Simulation summary

crystal  space group  method  result
Sr2Zn4GaAl3  P-4m2  r2SCAN meta-GGA  plasma frequency ω_p 5.83 eV; rms Fermi velocity ⟨v_F²⟩^(1/2) 8.60 ×10⁵ m/s; product of resistivity and mean free path 12.9 ×10⁻¹⁶ Ω m²; lowest plasma frequency ω_p 5.44 eV; maximum Drude plasma frequency 6.02 eV; product of resistivity and electron mean free path along the most favourable axis 11.9 ×10⁻¹⁶ Ω m²
KTlPb2Cl8  P2/m  r²SCAN+rVV10 shifted to the HSE06 gap  refractive index at 589 nm in a direction 42° from the a axis 2.03; b-axis refractive index at 589 nm 2.07; refractive index n for 589 nm light polarised at 43° to the c axis 2.18
CaRhIn6  P4/mmm  r2SCAN meta-GGA  interband ε_2 at 0.5 eV 65; interband ε_2 at 0.75 eV 37; interband ε_2 at 1 eV 29; interband ε_2 at 1.25 eV 22; interband ε_2 at 1.5 eV 18; interband ε_2 at 2 eV 28
FrZnSbTe3  Cmcm  r²SCAN+rVV10  reflection dip wavelength λ_dip 450 nm; reflectance at the dip minimum 39 %